DFT results

Compound & Symmetry & Functional & Lowest optical phonon frequency at Γ (imaginary shown as negative) [1/cm] \\
\hline
TiWCo$_{2}$ & P4/mmm, no. 123 & MACE-MPA-0 (machine-learned potential) & 122.8 \\